{"formula": "Nb2VC2", "sg": "C2/m, #12", "case": "(010) face", "xc": "PBEsol", "surface energy γ [J m⁻²]": 2.28}
{"formula": "MgHf4N5", "sg": "I4/m, #87", "case": "(310) face", "xc": "r²SCAN", "surface energy γ [J m⁻²]": 1.66}
{"formula": "Cd5TeS4", "sg": "I-4m2, #119", "case": "(001) face", "xc": "r²SCAN", "surface energy γ [J m⁻²]": 0.48}
{"formula": "Ba4Fe4O11", "sg": "P1, #1", "case": "(011) face", "xc": "r²SCAN", "remark": "may be polar", "surface energy γ [J m⁻²]": 0.94}
{"formula": "Cs2RbYBr6", "sg": "Fm-3m", "case": "(100) surface", "xc": "r²SCAN", "remark": "perhaps lowered by a distortion", "surface energy γ [J m⁻²]": 0.14}
{"formula": "Gd11BiAl20O48", "sg": "F222, #22", "case": "(010) face", "xc": "r²SCAN", "surface energy γ [J m⁻²]": 1.86}
{"formula": "DyAl", "sg": "Pm-3m", "case": "(111) surface", "xc": "r²SCAN", "surface energy γ [J m⁻²]": 1.32}
{"formula": "La3Cu4Ge4", "sg": "Immm", "case": "(121) surface", "xc": "r²SCAN", "surface energy γ [J m⁻²]": 1.05}